Simulation summary

compound	symmetry	system	functional	surface energy γ [J m-2]
scheelite-type O4ScV(101) surface	No. 88	ScO termination above O	r²SCAN	0.9
NiP8Ta(0001) surface	No. 163	half a plane of Ni termination above P	r²SCAN	1.0
As3Ca2Mg2(10-1) surface	No. 12	Mg termination above CaAs2	r²SCAN	0.6
CeCu2Ge2(101) surface	No. 139	half a plane of Ce termination above Cu	r²SCAN	1.4
BaCa2O8V2(01-15) surface	No. 148	O termination above O and O	r²SCAN	0.6
Ca2CdPt2(001) surface	No. 71	Ca termination above Pt2Cd	r²SCAN	0.9
Mo2O8ScTl(10-10) surface	No. 164	O (out of MoO2) termination above MoO (out of MoO2) and 2 O	r²SCAN	0.5
MgSiSr(100) surface	No. 62	Sr termination above Mg	r²SCAN	0.8
BeS4Zn3(001) surface	No. 121	half a plane of Zn termination above 2 S	r²SCAN	0.9
Fe3Al2Si4	Cmcm	(010) surface, ending in Si over 2 Al	r²SCAN	1.9
C2NbZr(0001) surface	No. 166	half a plane of Zr termination above C	r²SCAN	3.7
alpha-Si3Ta5(001) surface	-	half a plane of Si termination above 2 Ta	r²SCAN	3.0
AlGaO2(01-12) surface	No. 166	O termination above GaAl	r²SCAN	1.4
Y2Co	C2/m	(10-1) surface, ending in Y over Y and Co	r²SCAN	0.9
Au4Sc(121) surface	No. 87	Au4Sc termination above Au4Sc	r²SCAN	1.2
NdP2S7Tl(100) surface	No. 14	Tl termination above 2 S	r²SCAN+rVV10	0.2